DFT results

Cd2Zn3S2Se3 [Imm2], neutral Zn interstitial, 30-atom cell by r2SCAN -> largest shift of a host atom 0.351 Å
cubic WN [#221], neutral hydrogen at an interstitial site (H_i), 48 atoms/cell by r2SCAN -> largest shift of a host atom 0.158 Å
rhombohedral Y8Si3Te3Se [#166], neutral selenium interstitial (Se_i), 30 atoms/cell by r2SCAN -> largest shift of a host atom 0.029 Å
trigonal Ac2NOCl [#156], neutral nitrogen interstitial (N_i), 30 atoms/cell by r2SCAN -> largest shift of a host atom 1.231 Å